* TiHfZr2 (space group P4/mmm): mBEEF mean density of states in a window of roughly ±0.2 eV centred on E_F 1.532 states/eV per atom, average v_F 3.806 10⁵ m/s
* RhIn2 (space group No. 123): HSE06 (remark: doubtful) mean density of states in a window of roughly ±0.2 eV centred on E_F 0.386 states/eV per atom